{"formula": "Ni substituting for Al at the Σ3 (112)[1-10] symmetric tilt grain boundary in L12 Al3Sc", "case": "one solute atom per 1.64 nm²", "xc": "r2SCAN meta-GGA", "remark": "not checked against measurements", "solute segregation energy to the energetically preferred site from a substitutional site in bulk Al3Sc (negative if bound) [eV]": -0.21}